Compound  Symmetry  Method  Volume [Å³/atom]
Ta3Hg  Pm-3n  rMS-RPBEl  18